Computed values

PBEsol ΔSCF on r2SCAN geometries run on ZnSe, H at an interstitial site (H_i), charge +1, atom: Se with 1 H at 1.48 Å and 3 Zn at 2.53 Å, 1.5 Å from the defect (remark: such values missed their lab check, which had only other elements) finished: ΔBE(Se 3d) vs. defect-free bulk = 1.27 eV